Task: estimate the optB88-vdW//rev-vdW-DF2 result for the reaction Cu(hfac)2* + H* → Cu(hfac)* + Hhfac* on Al/Cu-terminated η2-CuAl(001) (axes b < c < a) (Hhfac: hexafluoroacetylacetone (enol), hfac: hexafluoroacetylacetonate) (remark: this method puts whole depositions too far uphill).
Answer: energy change of the surface reaction, each species adsorbed on its own -1.06 eV

Q: What does DD-PBE0 on HSE06 geometries give for C on N's site next to Si on N's site in β-Si3N4 (P63/m) (charge +1, spin 1/2, on the N site with 3 Si at a mean 1.73 Å and the N site with 3 Si at a mean 1.73 Å, about C1 symmetry, nucleus: Si with 3 N at 1.73 to 1.76 Å and 1 C at 1.86 Å, 2.88 Å from the atom with the most spin) (remark: this charge is never the stable one)?
A: The net spin within the atom's Voronoi cell is 0.009 electrons.

Q: What does DD-r²SCAN give for Al on Ge's site next to interstitial Li in diamond-cubic Ge (Fd-3m) (in its lowest form at each charge)?
A: The Ω_rel at q = 0 is 9.2 Å³, the rate of change of formation energy with (001) in-plane biaxial tensile strain at charge 0 is -55 meV/%, the rate of change of the formation energy with uniaxial-stress tensile strain along [110], q = 0, lowest value over orientations is -32 meV/% and the strain derivative of the defect formation energy for uniaxial stress along [110] (tensile strain positive), charge state 0, maximum over defect orientations is -22 meV/%.

Q: What does RPBE//r²SCAN+rVV10 give for the reaction Mg* + 2 F* + 2 SiI4(g) → Mg vacancy + MgI2(g) + 2 SiFI3(g) at a top Mg atom (originally bonded to 5 F) on MgF2(110) (1.58 nm² cell) (remark: r2SCAN+rVV10 missed its lab check on which materials etch)?
A: The overall reaction energy, normalized per atom removed is 2.93 eV.

Task: estimate the ωB97M-V//ωB97X-D3(BJ) result for the gas-phase dissociative ionization e⁻ + As(NEtMe)2(OH) → As(NEtMe)2⁺ + OH + 2 e⁻ (remark: not checked against measurements).
Answer: thermochemical threshold at 0 K 9.38 eV

Q: What does HSE06 hybrid DFT give for Zn_Hf defect near the interface between amorphous HfO2 and the amorphous InGaZnO4 beneath it (a-HfO2 side, 1.3 Å from interface 2, site with 6 O nearest neighbors) (remark: one site in one model; a metastable level; includes a wider rearrangement of the stack; involves a charge at which the stack's own anions bond to each other; this method missed its lab check; includes rebonding)?
A: The vertical charge transition level above the VBM of amorphous InGaZnO4 (charge -1 → 0) is 0.44 eV, the Franck-Condon relaxation energy in charge state 0 after the vertical transition from -1 is 1.94 eV and the mass-weighted distortion ΔQ (0/-1) is 10.2 amu^½ Å.

Task: estimate the transition-state theory on HSE06-D3(BJ)//r²SCAN+rVV10 with a ωB97M-V cluster correction result for the reaction O-H* + O-InEt2* → (O)2InEt* + C2H6 (later ligand exchange; following O-H* + InEt3 → O-InEt2* + C2H6; the grafted In is bonded to one O and one OH of the surface) on amorphous SiO2 with 4.1 OH per nm² (1.45 nm² cell) (remark: r2SCAN+rVV10 missed its lab check on barriers; one patch of a glass that a learned potential made).
Answer: log₁₀(k/s⁻¹) for barrier crossing at 100 °C -4.4, log₁₀(k/s⁻¹) for barrier crossing at 200 °C -0.7, log₁₀(k/s⁻¹) for barrier crossing at 300 °C 1.8 and log₁₀(k/s⁻¹) for barrier crossing at 400 °C 3.5

Task: estimate the HSE06 hybrid DFT result for a sulfur–vacancy defect pair (S_C–V_Si) in 4H-CSi (polytype: 4H, defect charge: +1, total spin: 3/2, Si site: hexagonal, C site: quasi-cubic, approx. defect point group: Cs) (remark: a state with opposed spins is lower; the ground state is unsure).
Answer: total carbon spin population 2.73 electrons, total sulfur spin population 0.10 electrons and total silicon spin population 0.18 electrons

Task: estimate the LAK result for a Ti vacancy in a stack of amorphous HfO2 and amorphous SiO2 between TiN(001) electrodes with 1.7 more O per nm² (4.2 Å inside the electrode from interface 1 (with the amorphous HfO2), at a site bonded to 6 N, 8.6×10¹³ per cm²) (remark: one site in one model; not checked against measurements).
Answer: E_f at the electrode's Fermi level vs. hcp Ti 2.31 eV

Task: estimate the RPBE result for Mo diffusion along the coincidence interface of Ru(0001) with β-Si3N4(0001) (matched at 25:3 surface cells, rotated by 30°, Si3N4 strained by 2.6% and 2.6%) (remark: the same calculation in r2SCAN missed its lab check; an idealized interface).
Answer: energy of substitutional Mo relative to the lowest-energy Mo configuration there 0.00 eV, energy of the Mo_Ru–V_Ru pair relative to the most stable Mo state there 1.08 eV and ΔE_int for Mo (interstitial or interstitialcy, relative to the most stable Mo state there) 1.69 eV

Q: What does r²SCAN+rVV10 give for polar orthorhombic (Pca21) ZrO2 with Mg on 6.25% of the cation sites and compensating vacancies on 3.12% of the O sites (clamped to the polar phase's (001) plane at -2% biaxial strain, in its own lowest orientation, one quasi-random Zr30Mg2O62 cell)?
A: The crystal volume per cation-sublattice site is 33.62 Å³ and the mean of the two in-plane normal stresses (positive in tension) is -2.4 GPa.

Task: estimate the r2SCAN meta-GGA result for a Zn atom (bonded to 4 O; 3.38 Å from the defect) at an O vacancy holding one H (charge +1; as H on metal; the missing O was bonded to 1 Ga and 3 Zn; nearest metals Ga at 1.7 Å, Zn at 2.0 Å, Zn at 2.3 Å, Zn at 2.4 Å and Zn at 3.4 Å) in amorphous ternary oxide containing gallium and zinc in a mole ratio of 1 to 5 (remark: such values missed their lab check; a learned potential made the glass).
Answer: ⁶⁷Zn NMR quadrupolar coupling parameter C_Q -13.6 MHz and EFG tensor asymmetry 0.44

Q: What does PBEsol at r²SCAN's lattice give for Be on Ga's site next to F on N's site in wurtzite GaN (P63mc) (charge -1, C1 but nearly Cs symmetry, local vibrational mode: the 2nd highest of 4, in a phonon gap) (remark: its lab check passed, but had no case like this)?
A: The mode frequency (harmonic) is 462 cm^-1.

Task: estimate the RPBE//r²SCAN+rVV10 result for the reaction H2 → H* + H* (dissociative adsorption) on bare Al(111) (1.10 nm² cell) (remark: r2SCAN+rVV10 missed its lab check on barriers).
Answer: activation barrier from the adsorbed state 1.20 eV, relative energy of the transition state (zero = separated reactants) 1.21 eV and backward reaction barrier 0.54 eV

Task: estimate the r2SCAN meta-GGA result for a Ga vacancy near the interface of pseudomorphic Al0.25Ga0.75N on GaN(0001) (4.2 Å into the GaN from interface 2, the N face, (000-1), of GaN against Al0.25Ga0.75N, at a site bonded to 4 N) (remark: one site in one model; a metastable level in HSE06; the defect moves or rebonds away from this site; includes a wider rearrangement of the stack; the same calculation in HSE06 missed its lab check).
Answer: (+3/+2) charge transition level above the VBM of GaN 0.35 eV

Q: What does RPBE give for silicon dangling bond with two Si neighbors and one O neighbor, near the interface between Si(001) and HfO2 (0.4 Å into the Si from interface 1, the upper (001) face of Si against HfO2, total charge 0, reaction: Si-H + NH3 → Si-NH2 + H2) (remark: one path at one site in one model; the products have a lower arrangement; not checked against measurements)?
A: The activation energy for the reverse reaction, Ea,r is 1.31 eV and the total-energy change from initial to final state is -0.01 eV.